DFT results

At the PBE level, lead zirconate (Amm2) (-1% strain applied along the [010] axis) shows an electron band mass of 0.36 m₀. At the PBEsol level, PZT 50/50 (P4mm) (-2% equibiaxial strain in (001)) shows a hole eff. mass (directional harmonic avg.) of 0.491 m₀, a total energy per atom referenced to zero strain of 5.014 meV atom⁻¹ and an average of the two in-plane principal stresses (tension taken as positive) of -2.699 GPa. According to BLYP, CsVAs2Te7 (C2) has a net magnetization of 0.18 μB per atom. According to PBE, ZnInAlO<sub>4</sub> (Imma) has a cell volume per atom of 11.5 Å³/atom.